Simulation summary

cubic Cu in No. 225, S atom adsorption on the (100) surface, step-site S bonded to 2 edge plus 2 terrace Cu neighbors, non-reconstructed (9 -1 1) slab, steps ∥ [011], 11.4 Å terraces, 7.6 Å of step per adsorbate
functional: RPBE on rescaled PBEsol geometries
remark: not checked against measurements
energy relative to its best terrace site: -0.02 eV

cubic GaAs in No. 216, substitutional As on the Ga site at the As-core 90° Shockley partial, Burgers vector 1/6⟨112⟩, line along ⟨110⟩, glide plane (111), core structure: glide set, with the double-period reconstruction, one defect per 16.0 Å of line
functional: HSE06 on r2SCAN geometries
remark: the same calculation in r2SCAN missed its lab check in Si
binding energy to the dislocation (positive if they attract, charge 0): 1.21 eV

loss of one H atom from adsorbed SiH2N(CH3)2 to the surface, forming SiHN(CH3)2* and H*, on Si-terminated NiSi2(111)
functional: harmonic transition-state theory on RPBE//rev-vdW-DF2
log10 of the forward rate constant in s⁻¹ (200 °C): 7.1
log10 of the forward rate constant in s⁻¹ (300 °C): 8.1
log10 of the forward rate constant in s⁻¹ (400 °C): 8.9
log10 of the backward rate constant in s⁻¹ (300 °C, per site at unit coverages): 6.6

N2O adsorbed on Si0.5Ge0.5(100)-(2×1), with one H on each dimer atom, coverage 0.82 per nm², intact
functional: r2SCAN+rVV10
remark: one random arrangement of the alloy; at best metastable, as a reacted form is lower in r2SCAN+rVV10
deformation energy of the surface: 0.00 eV
deformation energy of the adsorbate: 0.00 eV
interaction energy of the deformed adsorbate and surface: -0.19 eV
nonlocal dispersion term of the adsorption energy: -0.12 eV
zero-point energy change on adsorption: 0.01 eV
highest harmonic wavenumber of the adsorbate: 2337 cm-1

rutile MgF2 in P42/mnm, In on Mg's site, with the pure elements as reservoirs
functional: r2SCAN with HSE06 band edges
remark: not checked against measurements
formation energy with Fermi level in mid gap: 3.95 eV
most stable charge with Fermi level in mid gap: 1 e

(Mg + Sb)-doped rutile TiO2 (8-f.u. cell, Ti sites substituted with 1 Mg and 2 Sb), most stable configuration found, fully relaxed cell, orthorhombic Imm2, parent rutile axes with a ≤ b, monodomain, constant strain, T = 0 K
functional: PBEsol
remark: the same calculation in r2SCAN+rVV10 missed its lab check; a very soft mode makes the permittivity uncertain along one axis; functionals disagree over twofold along one direction; the cell is polar, so this may be a frozen ferroelectric's response; its symmetry isn't settled; undoped rutile TiO2 comes out much too soft
lower bound on the mean static permittivity: 290
lower bound on the static permittivity along a: 420
lower bound on the static permittivity along b: 420
static permittivity along c: 34.3

non-crystalline In-Ga oxide of metal composition In:Ga = 1:1, O atom (bonded to 1 In and 2 Ga at 1.79 to 2.06 Å), sample 2, generated by quenching, no defect introduced
functional: HSE06 on r2SCAN geometries
remark: such values missed their lab check; a learned potential made the glass
quadrupole coupling C_Q of ¹⁷O: 5.12 MHz

Mo(C6H6)2 on F- and NH-terminated β-Si3N4(0001) (6.0 and 6.0 per nm², respectively), molecular adsorption, coverage 0.67 nm⁻²
functional: r2SCAN+rVV10
shortest nonbonded distance from adsorbate H to surface F: 2.32 Å
largest change in Mo-C bond length on adsorption: 0.015 Å

gas-phase dissociation TiCpCl⁻ → TiCp⁻ + Cl
functional: ωB97M-V//ωB97X-D3(BJ)
remark: not checked against measurements; a ground state's spin is unsure
dissociation energy at 0 K: 5.47 eV

wurtzite GaN in P63mc, Hg on Ga's site
functional: G₀W₀@r2SCAN + r2SCAN relaxation energies
remark: the host's gap may be too narrow; not converged with the cell's size; not checked against measurements
transition level above valence band (0/-1): 0.85 eV
experimental value: GaN (P63mc): defect level above the valence band = 0.41 eV (for Hg, acceptor)

oxygen-doped wurtzite AlN (6.25% of the anion sites) with 2.08% compensating cation vacancies, (0001) film at +3% biaxial strain, Al47N45O3 cell, single domain
functional: LDA
remark: not checked against measurements
piezoelectric constant e33: 2.35 C/m²
piezoelectric constant e31: -0.65 C/m²
piezoelectric constant e15: -0.18 C/m²
piezoelectric constant e31,f of a clamped film: -1.66 C/m²

the gas-phase dissociation TaF5(OMe2) → TaF5 + Me2O
functional: B2GP-PLYP-D3(BJ)//ωB97X-D3(BJ)
remark: not checked against measurements
bond dissociation energy at 0 K: 1.19 eV